Calculated properties

cubic NiAlGe [F-43m] by LDA → density of states within about 0.2 eV of the Fermi level 0.333 states/eV per atom, mean Fermi velocity 9.048 10⁵ m/s
tetragonal ZrPt6Cu [P4/mmm] by vdW-DF-C09 → density of states within about 0.2 eV of the Fermi level 0.876 states/eV per atom